Formula & Symmetry & Method & Remark & Energy of mixing from TaRu and TaOs in the Imma structure [meV/atom] \\
\hline
Ta$_4$Os$_3$Ru & C2, monoclinic & rMS-RPBEl & doubtful: it includes the strain energy of another functional's geometry & -4.575 \\